| Compound | Space group | Case | Theory | Remark | Result |
|---|---|---|---|---|---|
| monoclinic YPb2SbO6 | C2/m, #12 | +4.5% shear strain between [001] and [010] | MACE-MPA-0 (machine-learned potential) | - | E(ε) − E(0) 5.485 meV per atom; shear stress τ 2.643 GPa |
| infinite-layer LaNiO2 | - | -3% biaxial strain in the (100) plane, other dimensions held | r2SCAN meta-GGA | doubtful | E(ε) − E(0) 29.49 meV per atom; average in-plane stress (tensile positive) -13.08 GPa |
| tetragonal Na2Bi2O2SSe | P4mm, #99 | -0.75% uniaxial strain along [001] | BLYP | - | E(ε) − E(0) 0.314 meV per atom; uniaxial tensile stress (negative in compression) -0.520 GPa |
| trigonal Cd5Hg3S8 | P3m1, #156 | -3% biaxial strain in the (0001) plane | r2SCAN meta-GGA | - | E(ε) − E(0) 13.33 meV per atom; average in-plane stress (tensile positive) -2.789 GPa |
| Ruddlesden-Popper Ba2SnO4 | I4/mmm | +4.5% uniaxial strain along [100], other dimensions held | GGA-PBEsol | - | E(ε) − E(0) 16.60 meV per atom; uniaxial tensile stress (negative in compression) 7.114 GPa |
| tetragonal BaO2 | - | -3% uniaxial strain along [100], other dimensions held | PET-MAD-S 1.6 (machine-learned potential) | - | E(ε) − E(0) 6.765 meV per atom; uniaxial tensile stress (negative in compression) -4.481 GPa |
| tetragonal InGa2P2As | I-4m2, #119 | +3.6% biaxial strain in the (001) plane, other dimensions held | r2SCAN meta-GGA | - | E(ε) − E(0) 28.30 meV per atom; average in-plane stress (tensile positive) 5.190 GPa |
| monoclinic RbBe2F5 | C2, #5 | +3% shear strain between [010] and [100] | GGA-PBEsol | - | E(ε) − E(0) 0.769 meV per atom; shear stress τ 0.569 GPa |